DFT results

isolated system of one neutral potassium atom and one neutral arsenic atom, different orbitals for different spins, lowest state found; scalar-relativistic r2SCAN; mean-square total spin ⟨S²⟩ at a distance of 0.2 Å 2.00; mean-square total spin ⟨S²⟩ at a distance of 0.25 Å 2.01; mean-square total spin ⟨S²⟩ at a distance of 0.3 Å 2.01; mean-square total spin ⟨S²⟩ at a distance of 0.35 Å 2.01; mean-square total spin ⟨S²⟩ at a distance of 0.4 Å 2.01; mean-square total spin ⟨S²⟩ at a distance of 0.45 Å 2.01
gas-phase reaction Ir(hfac)(cod) → Ir(hfac) + cod, cod: 1,5-cyclooctadiene, hfac: hexafluoroacetylacetonato; r2SCAN-D4//PBE0-D3(BJ) (remark: not checked against measurements); bond dissociation enthalpy (BDE) at 298 K 496.5 kJ/mol